First-principles data

Task: estimate the LDA result for neutral interstitial zirconium (Zrᵢ) in ordered ZrS₁.₅Se₀.₅ [P3m1, no. 156] (24-site supercell, all Δμ = 0 relative to the elemental phases) (remark: doubtful: it includes the strain energy of another functional's geometry).
Answer: formation enthalpy -4.9 eV

Q: What does vdW-DF-C09 give for a neutral bismuth-on-germanium antisite defect (Bi(Ge)) in a sheet of GeBi₂Te₄ (+1% in-plane biaxial strain, 28-atom supercell, referenced to the pure elements) (remark: doubtful: it includes the strain energy of another functional's geometry)?
A: The formation enthalpy is 0.2 eV.

Task: estimate the PET-OMat-S (machine-learned potential) result for a neutral gallium-on-arsenic antisite defect (Ga(As)) (next to 3 Ga and 1 In) in InGa₂As₃ [P3m1, no. 156] (24-site supercell, all Δμ = 0 relative to the elemental phases).
Answer: formation enthalpy 1.6 eV

Q: What does SevenNet-l3i5+D3(BJ) (machine-learned potential) give for a neutral cadmium-on-tin antisite defect (Cd(Sn)) in CdZn₃Sn₂O₈ [Imm2, no. 44] (28-site supercell, all Δμ = 0 relative to the elemental phases)?
A: The formation enthalpy is 4.8 eV.